DFT results

With r2SCAN+rVV10, we obtain for PtTe<sub>2</sub> (P6<sub>3</sub>/mmc) a calculated difference between the minimum direct gap and the fundamental band gap of the freestanding monolayer of 0.55 eV, a single-layer E<sub>vac</sub> − E<sub>VBM</sub> (E<sub>vac</sub> − E<sub>F</sub> for a metal) of 4.91 eV, a ΔE<sub>vac</sub> across an isolated layer of 0.00 eV, a calculated bandgap difference ΔE<sub>g</sub> (isolated layer minus bulk crystal) of 0.61 eV and an areal magnetization of an isolated monolayer of 0 μB per nm².
Calculations on ZrNBr (R-3m) with r2SCAN+rVV10 yield a calculated difference between the minimum direct gap and the fundamental band gap of the freestanding monolayer of 0.41 eV, a single-layer E<sub>vac</sub> − E<sub>VBM</sub> (E<sub>vac</sub> − E<sub>F</sub> for a metal) of 6.59 eV, a ΔE<sub>vac</sub> across an isolated layer of 0.00 eV, a calculated bandgap difference ΔE<sub>g</sub> (isolated layer minus bulk crystal) of 0.21 eV and an areal magnetization of an isolated monolayer of 0 μB per nm².
Calculations on PdICl (Pc) with r2SCAN+rVV10 yield a calculated difference between the minimum direct gap and the fundamental band gap of the freestanding monolayer of 0.29 eV, a single-layer E<sub>vac</sub> − E<sub>VBM</sub> (E<sub>vac</sub> − E<sub>F</sub> for a metal) of 5.96 eV, a ΔE<sub>vac</sub> across an isolated layer of 1.33 eV, a calculated bandgap difference ΔE<sub>g</sub> (isolated layer minus bulk crystal) of 0.21 eV and an areal magnetization of an isolated monolayer of 0 μB per nm².
With vdW-DF3-opt2, we obtain for BeCl<sub>2</sub> (P-3m1) a calculated difference between the minimum direct gap and the fundamental band gap of the freestanding monolayer of 0.42 eV, a single-layer E<sub>vac</sub> − E<sub>VBM</sub> (E<sub>vac</sub> − E<sub>F</sub> for a metal) of 7.80 eV, a ΔE<sub>vac</sub> across an isolated layer of 0.00 eV, a calculated bandgap difference ΔE<sub>g</sub> (isolated layer minus bulk crystal) of 0.10 eV and an areal magnetization of an isolated monolayer of 0 μB per nm².
Calculations on NbSeSCl<sub>2</sub> (Cm) with r2SCAN+rVV10 yield a calculated difference between the minimum direct gap and the fundamental band gap of the freestanding monolayer of 0.00 eV, a single-layer E<sub>vac</sub> − E<sub>VBM</sub> (E<sub>vac</sub> − E<sub>F</sub> for a metal) of 5.73 eV, a ΔE<sub>vac</sub> across an isolated layer of 0.29 eV, a calculated bandgap difference ΔE<sub>g</sub> (isolated layer minus bulk crystal) of 0.36 eV and an areal magnetization of an isolated monolayer of 0 μB per nm².
With r2SCAN+rVV10, we obtain for BiTe<sub>2</sub> (C2/m) a calculated difference between the minimum direct gap and the fundamental band gap of the freestanding monolayer of 0.38 eV, a single-layer E<sub>vac</sub> − E<sub>VBM</sub> (E<sub>vac</sub> − E<sub>F</sub> for a metal) of 5.10 eV, a ΔE<sub>vac</sub> across an isolated layer of 0.00 eV, a calculated bandgap difference ΔE<sub>g</sub> (isolated layer minus bulk crystal) of 0.27 eV and an areal magnetization of an isolated monolayer of 0 μB per nm².
Calculations on NbO<sub>2</sub>Cl (P2<sub>1</sub>/m) with r2SCAN+rVV10 yield a calculated difference between the minimum direct gap and the fundamental band gap of the freestanding monolayer of 0.42 eV, a single-layer E<sub>vac</sub> − E<sub>VBM</sub> (E<sub>vac</sub> − E<sub>F</sub> for a metal) of 8.44 eV, a ΔE<sub>vac</sub> across an isolated layer of 0.00 eV, a calculated bandgap difference ΔE<sub>g</sub> (isolated layer minus bulk crystal) of 0.07 eV and an areal magnetization of an isolated monolayer of 0 μB per nm².
With r2SCAN+rVV10, we obtain for AlBiTe<sub>3</sub> (R3m) a calculated difference between the minimum direct gap and the fundamental band gap of the freestanding monolayer of 0.09 eV, a single-layer E<sub>vac</sub> − E<sub>VBM</sub> (E<sub>vac</sub> − E<sub>F</sub> for a metal) of 5.20 eV, a ΔE<sub>vac</sub> across an isolated layer of 0.74 eV, a calculated bandgap difference ΔE<sub>g</sub> (isolated layer minus bulk crystal) of 0.20 eV and an areal magnetization of an isolated monolayer of 0 μB per nm².
Calculations on TiAs2Se2S3 (C2) with vdW-DF-cx yield a calculated difference between the minimum direct gap and the fundamental band gap of the freestanding monolayer of 0.00 eV, a single-layer E<sub>vac</sub> − E<sub>VBM</sub> (E<sub>vac</sub> − E<sub>F</sub> for a metal) of 5.37 eV, a ΔE<sub>vac</sub> across an isolated layer of 0.00 eV, a calculated bandgap difference ΔE<sub>g</sub> (isolated layer minus bulk crystal) of 0.20 eV and an areal magnetization of an isolated monolayer of 0 μB per nm².
Calculations on Zr3Te4F4 (P3m1) with r2SCAN+D4 yield a calculated difference between the minimum direct gap and the fundamental band gap of the freestanding monolayer of 0.00 eV, a single-layer E<sub>vac</sub> − E<sub>VBM</sub> (E<sub>vac</sub> − E<sub>F</sub> for a metal) of 4.55 eV, a ΔE<sub>vac</sub> across an isolated layer of 1.46 eV, a calculated bandgap difference ΔE<sub>g</sub> (isolated layer minus bulk crystal) of 0.21 eV and an areal magnetization of an isolated monolayer of 0 μB per nm².
Calculations on Pb2PoBr2 (R-3m) with rev-vdW-DF2 yield a calculated difference between the minimum direct gap and the fundamental band gap of the freestanding monolayer of 0.00 eV, a single-layer E<sub>vac</sub> − E<sub>VBM</sub> (E<sub>vac</sub> − E<sub>F</sub> for a metal) of 6.39 eV, a ΔE<sub>vac</sub> across an isolated layer of 0.00 eV, a calculated bandgap difference ΔE<sub>g</sub> (isolated layer minus bulk crystal) of 0.10 eV and an areal magnetization of an isolated monolayer of 0 μB per nm².
Calculations on CdMoO3(SeO3) (P21) with r2SCAN+rVV10 yield a calculated difference between the minimum direct gap and the fundamental band gap of the freestanding monolayer of 0.14 eV, a single-layer E<sub>vac</sub> − E<sub>VBM</sub> (E<sub>vac</sub> − E<sub>F</sub> for a metal) of 8.69 eV, a ΔE<sub>vac</sub> across an isolated layer of 0.00 eV, a calculated bandgap difference ΔE<sub>g</sub> (isolated layer minus bulk crystal) of 0.16 eV and an areal magnetization of an isolated monolayer of 0 μB per nm².
Calculations on ZrTeSe (P3m1) with r2SCAN+D4 yield a calculated difference between the minimum direct gap and the fundamental band gap of the freestanding monolayer of 0.51 eV, a single-layer E<sub>vac</sub> − E<sub>VBM</sub> (E<sub>vac</sub> − E<sub>F</sub> for a metal) of 5.05 eV, a ΔE<sub>vac</sub> across an isolated layer of 0.04 eV, a calculated bandgap difference ΔE<sub>g</sub> (isolated layer minus bulk crystal) of 0.17 eV and an areal magnetization of an isolated monolayer of 0 μB per nm².
Calculations on Y<sub>4</sub>Ca<sub>3</sub>Te<sub>5</sub>Br<sub>8</sub> (C2/m) with r2SCAN+rVV10 yield a calculated difference between the minimum direct gap and the fundamental band gap of the freestanding monolayer of 0.00 eV, a single-layer E<sub>vac</sub> − E<sub>VBM</sub> (E<sub>vac</sub> − E<sub>F</sub> for a metal) of 5.49 eV, a ΔE<sub>vac</sub> across an isolated layer of 0.00 eV, a calculated bandgap difference ΔE<sub>g</sub> (isolated layer minus bulk crystal) of 0.05 eV and an areal magnetization of an isolated monolayer of 0 μB per nm².
With r²SCAN, we obtain for TaTeI (R3m) a calculated difference between the minimum direct gap and the fundamental band gap of the freestanding monolayer of 0.22 eV, a single-layer E<sub>vac</sub> − E<sub>VBM</sub> (E<sub>vac</sub> − E<sub>F</sub> for a metal) of 4.18 eV, a ΔE<sub>vac</sub> across an isolated layer of 1.47 eV, a calculated bandgap difference ΔE<sub>g</sub> (isolated layer minus bulk crystal) of 0.24 eV and an areal magnetization of an isolated monolayer of 0 μB per nm².
Calculations on As<sub>2</sub>Te (P2/c) with r2SCAN+D4 yield a calculated difference between the minimum direct gap and the fundamental band gap of the freestanding monolayer of 0.18 eV, a single-layer E<sub>vac</sub> − E<sub>VBM</sub> (E<sub>vac</sub> − E<sub>F</sub> for a metal) of 5.11 eV, a ΔE<sub>vac</sub> across an isolated layer of 0.00 eV, a calculated bandgap difference ΔE<sub>g</sub> (isolated layer minus bulk crystal) of 1.18 eV and an areal magnetization of an isolated monolayer of 0 μB per nm².
Calculations on HfMoO<sub>7</sub>Te (P-1) with r2SCAN+D4 yield a calculated difference between the minimum direct gap and the fundamental band gap of the freestanding monolayer of 0.06 eV, a single-layer E<sub>vac</sub> − E<sub>VBM</sub> (E<sub>vac</sub> − E<sub>F</sub> for a metal) of 7.85 eV, a ΔE<sub>vac</sub> across an isolated layer of 0.00 eV, a calculated bandgap difference ΔE<sub>g</sub> (isolated layer minus bulk crystal) of 0.32 eV and an areal magnetization of an isolated monolayer of 0 μB per nm².
With r2SCAN+rVV10, we obtain for ZnBi<sub>2</sub>Te<sub>4</sub> (R3m) a calculated difference between the minimum direct gap and the fundamental band gap of the freestanding monolayer of 0.00 eV, a single-layer E<sub>vac</sub> − E<sub>VBM</sub> (E<sub>vac</sub> − E<sub>F</sub> for a metal) of 5.50 eV, a ΔE<sub>vac</sub> across an isolated layer of 1.20 eV, a calculated bandgap difference ΔE<sub>g</sub> (isolated layer minus bulk crystal) of -0.04 eV and an areal magnetization of an isolated monolayer of 0 μB per nm².
With r2SCAN+D4, we obtain for LuOBr (P4/nmm) a calculated difference between the minimum direct gap and the fundamental band gap of the freestanding monolayer of 0.00 eV, a single-layer E<sub>vac</sub> − E<sub>VBM</sub> (E<sub>vac</sub> − E<sub>F</sub> for a metal) of 7.54 eV, a ΔE<sub>vac</sub> across an isolated layer of 0.00 eV, a calculated bandgap difference ΔE<sub>g</sub> (isolated layer minus bulk crystal) of 0.24 eV and an areal magnetization of an isolated monolayer of 0 μB per nm².
Calculations on PdV2Br6 (P-31m) with r2SCAN+U+rVV10 yield a calculated difference between the minimum direct gap and the fundamental band gap of the freestanding monolayer of 0.00 eV, a single-layer E<sub>vac</sub> − E<sub>VBM</sub> (E<sub>vac</sub> − E<sub>F</sub> for a metal) of 5.94 eV, a ΔE<sub>vac</sub> across an isolated layer of 0.00 eV, a calculated bandgap difference ΔE<sub>g</sub> (isolated layer minus bulk crystal) of 0.03 eV and an areal magnetization of an isolated monolayer of 10.6 μB per nm².
With r2SCAN+rVV10, we obtain for IrSCl<sub>3</sub> (Cm) a calculated difference between the minimum direct gap and the fundamental band gap of the freestanding monolayer of 0.08 eV, a single-layer E<sub>vac</sub> − E<sub>VBM</sub> (E<sub>vac</sub> − E<sub>F</sub> for a metal) of 6.44 eV, a ΔE<sub>vac</sub> across an isolated layer of 0.50 eV, a calculated bandgap difference ΔE<sub>g</sub> (isolated layer minus bulk crystal) of 0.10 eV and an areal magnetization of an isolated monolayer of 0 μB per nm².
Calculations on CdTlO<sub>2</sub>Cl (R-3m) with r2SCAN+rVV10 yield a calculated difference between the minimum direct gap and the fundamental band gap of the freestanding monolayer of 0.00 eV, a single-layer E<sub>vac</sub> − E<sub>VBM</sub> (E<sub>vac</sub> − E<sub>F</sub> for a metal) of 8.33 eV, a ΔE<sub>vac</sub> across an isolated layer of 0.00 eV, a calculated bandgap difference ΔE<sub>g</sub> (isolated layer minus bulk crystal) of 0.13 eV and an areal magnetization of an isolated monolayer of 0 μB per nm².
With optB86b-vdW, we obtain for ZrBr<sub>3</sub> (C2/m) a calculated difference between the minimum direct gap and the fundamental band gap of the freestanding monolayer of 0.13 eV, a single-layer E<sub>vac</sub> − E<sub>VBM</sub> (E<sub>vac</sub> − E<sub>F</sub> for a metal) of 4.75 eV, a ΔE<sub>vac</sub> across an isolated layer of 0.00 eV, a calculated bandgap difference ΔE<sub>g</sub> (isolated layer minus bulk crystal) of 0.17 eV and an areal magnetization of an isolated monolayer of 0 μB per nm².
Calculations on AcHCl<sub>2</sub> (P6<sub>3</sub>/mmc) with rev-vdW-DF2 yield a calculated difference between the minimum direct gap and the fundamental band gap of the freestanding monolayer of 0.35 eV, a single-layer E<sub>vac</sub> − E<sub>VBM</sub> (E<sub>vac</sub> − E<sub>F</sub> for a metal) of 7.49 eV, a ΔE<sub>vac</sub> across an isolated layer of 0.00 eV, a calculated bandgap difference ΔE<sub>g</sub> (isolated layer minus bulk crystal) of 0.39 eV and an areal magnetization of an isolated monolayer of 0 μB per nm².
Calculations on La<sub>2</sub>GeCl<sub>2</sub> (R-3m) with r2SCAN+rVV10 yield a calculated difference between the minimum direct gap and the fundamental band gap of the freestanding monolayer of 0.09 eV, a single-layer E<sub>vac</sub> − E<sub>VBM</sub> (E<sub>vac</sub> − E<sub>F</sub> for a metal) of 4.59 eV, a ΔE<sub>vac</sub> across an isolated layer of 0.00 eV, a calculated bandgap difference ΔE<sub>g</sub> (isolated layer minus bulk crystal) of 0.09 eV and an areal magnetization of an isolated monolayer of 0 μB per nm².
Calculations on ThOBr (R-3m) with r2SCAN+rVV10 yield a calculated difference between the minimum direct gap and the fundamental band gap of the freestanding monolayer of 0.06 eV, a single-layer E<sub>vac</sub> − E<sub>VBM</sub> (E<sub>vac</sub> − E<sub>F</sub> for a metal) of 3.90 eV, a ΔE<sub>vac</sub> across an isolated layer of 0.00 eV, a calculated bandgap difference ΔE<sub>g</sub> (isolated layer minus bulk crystal) of 0.09 eV and an areal magnetization of an isolated monolayer of 0 μB per nm².
Calculations on W<sub>3</sub>Te<sub>2</sub>SeS<sub>3</sub> (Cm) with r2SCAN+D4 yield a calculated difference between the minimum direct gap and the fundamental band gap of the freestanding monolayer of 0.03 eV, a single-layer E<sub>vac</sub> − E<sub>VBM</sub> (E<sub>vac</sub> − E<sub>F</sub> for a metal) of 5.31 eV, a ΔE<sub>vac</sub> across an isolated layer of 1.30 eV, a calculated bandgap difference ΔE<sub>g</sub> (isolated layer minus bulk crystal) of 0.68 eV and an areal magnetization of an isolated monolayer of 0 μB per nm².
With r2SCAN+rVV10, we obtain for SnBeF<sub>4</sub> (P2<sub>1</sub>/m) a calculated difference between the minimum direct gap and the fundamental band gap of the freestanding monolayer of 0.07 eV, a single-layer E<sub>vac</sub> − E<sub>VBM</sub> (E<sub>vac</sub> − E<sub>F</sub> for a metal) of 6.94 eV, a ΔE<sub>vac</sub> across an isolated layer of 0.00 eV, a calculated bandgap difference ΔE<sub>g</sub> (isolated layer minus bulk crystal) of 0.37 eV and an areal magnetization of an isolated monolayer of 0 μB per nm².
With vdW-DF-cx, we obtain for MgCl<sub>2</sub>O<sub>8</sub> (P-3) a calculated difference between the minimum direct gap and the fundamental band gap of the freestanding monolayer of 0.00 eV, a single-layer E<sub>vac</sub> − E<sub>VBM</sub> (E<sub>vac</sub> − E<sub>F</sub> for a metal) of 8.99 eV, a ΔE<sub>vac</sub> across an isolated layer of 0.00 eV, a calculated bandgap difference ΔE<sub>g</sub> (isolated layer minus bulk crystal) of 0.23 eV and an areal magnetization of an isolated monolayer of 0 μB per nm².
Calculations on BiTeF (P63mc) with r2SCAN+D4 yield a calculated difference between the minimum direct gap and the fundamental band gap of the freestanding monolayer of 0.00 eV, a single-layer E<sub>vac</sub> − E<sub>VBM</sub> (E<sub>vac</sub> − E<sub>F</sub> for a metal) of 5.86 eV, a ΔE<sub>vac</sub> across an isolated layer of 0.01 eV, a calculated bandgap difference ΔE<sub>g</sub> (isolated layer minus bulk crystal) of 0.73 eV and an areal magnetization of an isolated monolayer of 0 μB per nm².
Calculations on GaOBr (Pca2<sub>1</sub>) with r2SCAN+D4 yield a calculated difference between the minimum direct gap and the fundamental band gap of the freestanding monolayer of 0.02 eV, a single-layer E<sub>vac</sub> − E<sub>VBM</sub> (E<sub>vac</sub> − E<sub>F</sub> for a metal) of 7.24 eV, a ΔE<sub>vac</sub> across an isolated layer of 0.00 eV, a calculated bandgap difference ΔE<sub>g</sub> (isolated layer minus bulk crystal) of 0.29 eV and an areal magnetization of an isolated monolayer of 0 μB per nm².
With r2SCAN+rVV10, we obtain for TcTaO<sub>4</sub>Cl<sub>4</sub> (Cmm2) a calculated difference between the minimum direct gap and the fundamental band gap of the freestanding monolayer of 0.03 eV, a single-layer E<sub>vac</sub> − E<sub>VBM</sub> (E<sub>vac</sub> − E<sub>F</sub> for a metal) of 8.35 eV, a ΔE<sub>vac</sub> across an isolated layer of 0.00 eV, a calculated bandgap difference ΔE<sub>g</sub> (isolated layer minus bulk crystal) of 0.16 eV and an areal magnetization of an isolated monolayer of 0 μB per nm².